The 197Au Mössbauer parameters of InAuRh2 (space group P4/mmm) was studied in r2SCAN meta-GGA, where its quadrupole splitting (Au) equals 0.31 mm/s, its field gradient Vzz (Au) equals 2.92 ×10²¹ V/m² and its field gradient's asymmetry (Au) equals 0.00.
Within r2SCAN meta-GGA, the 197Au Mössbauer spectrum of Y3AuIn3 (space group C2/m) is found to have a quadrupole splitting (Au) of 1.67 mm/s, a field gradient Vzz (Au) of 15.5 ×10²¹ V/m² and a field gradient's asymmetry (Au) of 0.35.
Within r²SCAN with spin–orbit coupling, TiMnBi2O6 (space group Pm) is found to have an orbital moments (spins along [0.35 0 1], Mn) of 0.000 μB and an orbital moments (spins along [4 0 −1], Mn) of 0.003 μB.
Al10Si2O19 (space group Pm) was studied in r2SCAN meta-GGA, where its electron polaron mass equals 1.1 m_e.
Within r²SCAN with spin–orbit coupling, LiNbO3-type ScFeO3 (space group R3c) is found to have an orbital moments (spins along c, Fe) of 0.016 μB and an orbital moments (spins along a, Fe) of 0.016 μB.
Within r²SCAN+rVV10, NbI3 (space group C2/c) is found to have a bulk modulus of 14 GPa.
Within r²SCAN with spin–orbit coupling, V3AsTe3 (space group P63/m) is found to have an orbital moments (spins along c, V) of 0.007 μB, an orbital moments (spins along c, As) of 0.002 μB and an orbital moments (spins along a, As) of -0.001 μB.
EuB2O4 (space group Pbcn) (at 300 K) was studied in r2SCAN meta-GGA, where its median speed (heat carriers along the worst direction) equals 1.6 km/s.
The 193Ir Mössbauer parameters of IrMgLaO6 (space group P312) was studied in r2SCAN meta-GGA, where its quadrupole splitting (Ir) equals 0.57 mm/s, its field gradient Vzz (Ir) equals 3.67 ×10²¹ V/m² and its field gradient's asymmetry (Ir) equals 0.00.
Within r2SCAN meta-GGA, the 197Au Mössbauer parameters of AuFeZr2 (space group P4/mmm) is found to have a quadrupole splitting (Au) of -1.71 mm/s, a field gradient Vzz (Au) of -16.1 ×10²¹ V/m² and a field gradient's asymmetry (Au) of 0.00.
a-Sb20Ge5Se58S17 was studied in r2SCAN meta-GGA, where its static dielectric constant equals 13.087.
Within r²SCAN with HSE06 band edges, a molybdenum-for-tellurium substitution (Mo_Te) in beta-TeO3 (in equilibrium with the phases into which the crystal would decompose) is found to have a formation energy with Fermi level at valence band top (charge 0) of 0.43 eV.
Within r²SCAN+rVV10, TcLa7Cl12 (space group R-3) is found to have a nearest neighbours (La–Tc) of 2.80 Å and a nearest neighbours (La–Cl) of 2.86 Å.
Within r²SCAN with spin–orbit coupling, Zn2Rh4NiGe (space group P4/mmm) is found to have a magnetic anisotropy constant of -0.94 MJ/m³ and a magnetic anisotropy energy of -0.62 meV per magnetic atom.
Within r2SCAN meta-GGA, Al2Ir2Co3Ti (space group P-4m2) is found to have a field gradient Vzz (Ir) of 4.67 ×10²¹ V/m², a field gradient's asymmetry (Ir) of 0.36, a quadrupole coupling size (Ir) of 92.2 MHz and a highest NQR line (Ir) of 47.1 MHz.
The 197Au Mössbauer spectrum of La2Ag3AuSn4 (space group P-4m2) was studied in r2SCAN meta-GGA, where its quadrupole splitting (Au) equals -0.81 mm/s, its field gradient Vzz (Au) equals -7.61 ×10²¹ V/m² and its field gradient's asymmetry (Au) equals 0.00.
Within DD-RSH-CAM, O vacancy in V2O5 (space group C2/m) (site 4i at 0.15 0 0.48) (remark: further charges may be stable) is found to have a transition level above valence band (+2/+1) of 1.93 eV and a transition level below conduction band (+2/+1) of 2.38 eV.
The 197Au Mössbauer spectrum of Hf2AuSb3 (space group P-4m2) was studied in r2SCAN meta-GGA, where its quadrupole splitting (Au) equals 1.81 mm/s, its field gradient Vzz (Au) equals 17.0 ×10²¹ V/m² and its field gradient's asymmetry (Au) equals 0.00.
The 197Au Mössbauer spectrum of WPt6Au (space group P4/mmm) was studied in r2SCAN meta-GGA, where its quadrupole splitting (Au) equals 0.83 mm/s, its field gradient Vzz (Au) equals 7.78 ×10²¹ V/m² and its field gradient's asymmetry (Au) equals 0.00.
The 197Au Mössbauer parameters of Au3Y7 (space group P63mc) was studied in r2SCAN meta-GGA, where its quadrupole splitting (Au) equals 4.22 mm/s, its field gradient Vzz (Au) equals 38.9 ×10²¹ V/m² and its field gradient's asymmetry (Au) equals 0.36.
Within r²SCAN with spin–orbit coupling, WVAs4 (space group Cm) is found to have an orbital moments (spins along [0.71 0 1], V) of -0.024 μB and an orbital moments (spins along [0.71 0 1], W) of -0.011 μB.
Ti6O13H2 (space group C2/m) (at 300 K) was studied in r2SCAN meta-GGA, where its median lifetime (heat carriers along the worst direction) equals 12 ps.
Bi2MnSr (space group I4/mmm) was studied in r²SCAN with spin–orbit coupling, where its magnetic anisotropy constant equals 1.21 MJ/m³ and its magnetic anisotropy energy equals 0.91 meV per magnetic atom.
Within HSE06 with spin–orbit coupling, hole carriers in Rh2O3(III)-type In2O3 (remark: The holes are so heavy that they may hop rather than move in bands, which the calculation assumes) is found to have a highest power factor over relaxation time (300 K) of 25 ×10¹⁰ W/(m K² s).